{"compound": "CsAgS3", "space_group": "C2/c, no. 15", "system": "Br_S defect (6-fold site), 1 of 24 replaced", "method": "PBEsol", "calculated largest spacing between adjacent energy levels near the Fermi level [eV]": 1.050, "calculated energy gap between occupied and unoccupied states [eV]": 0.000}